Calculations on Mg_C–Sn_C in diamond (C) (charge -1, spin 1/2, about C1 symmetry, nucleus: Mg with 9 C at 1.82 to 2.07 Å and 1 Sn at 2.30 Å, part of the defect, 1.82 Å from the atom with the most spin) with HSE yield a net spin on the atom (in its Voronoi cell) of 0.016 electrons, a net s spin on the atom (in its PAW sphere) of -0.001 electrons and a net d spin on the atom (in its PAW sphere) of 0.014 electrons. Calculations on the reaction O-AlEt2* + H2 → O-AlHEt* + C2H6 (co-reactant's ligand exchange; following O-H* + AlEt3 → O-AlEt2* + C2H6; the grafted Al is bonded to one O and one OH of the surface) on low-cristobalite SiO2(101) carrying 4.9 single (Q³) SiOH groups per 100 Å² (A_cell = 1.63 nm²) with r²SCAN+rVV10 yield a zero-point correction to the activation barrier (from the adsorbed state) of 0.05 eV, a zero-point correction to the transition-state energy (relative to the separated reactants) of 0.09 eV, a zero-point correction to the adsorption energy before reaction of 0.03 eV and a zero-point correction to the reaction energy (from the separated reactants to the separated products) of 0.20 eV. Calculations on the reaction GeH4(g) + H* → GeH3* + H2(g) (exchange with a surface group; the molecule's H atom bonds to the surface group's H atom, and the rest of the molecule stays on the surface) at a surface N adatom on H-covered AlN(0001)-2×2 with N adatoms (1.00 nm² cell) with rev-vdW-DF2//r²SCAN+rVV10 (remark: not checked against measurements; the product isn't quite the equation's) yield a reaction energy (from the separated reactants to the adsorbed products, before desorption) of 2.13 eV. With PBEsol on r²SCAN geometries, we obtain for Sb_i in amorphous AlN (charge state -1, EF at midgap, averaged over the lowest-energy site of each cell) (remark: not checked against measurements; a learned potential made the glass) a solution energy (against bulk Sb) of 3.58 eV and a solution energy (against a free Sb atom) of 0.48 eV. With PBEsol on HSE06 geometries, we obtain for Y_Ge in rutile GeO2 (space group P42/mnm, #136) (charge 0, spin 1/2, about Cs symmetry, nucleus: Ge with 6 O at 1.88 to 1.91 Å, 4.28 Å from the atom with the most spin, mean of 2 alike) a quadrupole coupling eQVzz/h of ⁷³Ge of 16.1 MHz and a net spin on the atom (in its Voronoi cell) of -0.001 electrons. Calculations on Ga_Hf–H_i in ZrHfO4 (space group Pc, #7) (polar orthorhombic phase, Hf and Zr in alternate (001) planes, charge -1, spin 1/2, about C1 symmetry, nucleus: Zr with 7 O at 2.03 to 2.28 Å, 3.28 Å from the atom with the most spin) with r²SCAN on HSE06 geometries (remark: this charge is never the stable one) yield a quadrupole coupling eQVzz/h of ⁹¹Zr of -22.8 MHz and a net spin on the atom (in its Voronoi cell) of 0.004 electrons. Calculations on an In atom (neighbours O at 2.02, 2.04, 2.29, 2.30 and 2.31 Å; nearest metal Zn at 3.11 Å; 5.12 Å from the defect) at an O vacancy with one H 2.7 Å away (charge 0; as H on metal; the missing O was bonded to 3 In; the metals nearest to the vacant site are In at 1.7 Å, Zn at 2.4 Å, In at 2.5 Å, Zn at 2.5 Å and Zn at 3.2 Å) in amorphous InZnO_x (In/Zn = 2/1) with LAK on r²SCAN geometries (remark: a learned potential made the glass; the structure isn't a minimum in HSE06; it may ionize in a larger cell; this form is never the stable one in HSE06) yield a net s spin on the atom (in its PAW sphere) of 0.001 electrons, a net p spin on the atom (in its PAW sphere) of 0.000 electrons and a net d spin on the atom (in its PAW sphere) of 0.000 electrons. Calculations on a Ga atom (bonded to 4 O at 1.80 to 1.87 Å) in amorphous In-Ga-Zn-O (In:Ga:Zn = 1:4:1) (defect-free quenched configuration #7) with HSE06 on r²SCAN geometries (remark: such values missed their lab check; a learned potential made the glass) yield a quadrupole coupling C_Q of ⁷¹Ga of -18.9 MHz.